{"formula": "InGaZnO₄ quenched into the amorphous state at 270 K ps⁻¹", "case": "O atom (neighbours Ga at 1.91 Å (which has 4 O), Zn at 1.97 Å (4 O), Zn at 2.05 Å (5 O), In at 2.63 Å (6 O); 1.75 Å from the defect) at an O vacancy (charge +2; the missing O was bonded to 1 In, 1 Ga and 1 Zn; nearest metals Ga at 1.7 Å, Zn at 2.4 Å, In at 2.9 Å, Zn at 3.1 Å and In at 3.6 Å)", "xc": "LAK on r2SCAN geometries", "remark": "such values missed their lab check; a learned potential made the glass; the structure isn't a minimum in HSE06", "electric quadrupole coupling constant C_Q of the O-17 nucleus [MHz]": -4.88, "electric-field-gradient (EFG) asymmetry η": 0.65}